Calculated properties

crystal & space group & method & result \\
\hline
gold (Au) & I4/mmm, tetragonal & r²SCAN & Au 5d PDOS per atom integrated over occupied states 9.8; mean energy of the filled gold 5d states measured from the Fermi level -4.28 eV \\
Sr2Mg2Au & C2/c & r²SCAN & CIELAB lightness 84; a* (CIELAB colour) -2; b* 4; chroma C* 5 \\
CaNiO6Si2 clinopyroxene & - & r²SCAN+U & me* 37.00 m_e \\
In2La6NO & Fm-3m, cubic & r²SCAN+rVV10 & volume per atom 26 Å³ per atom \\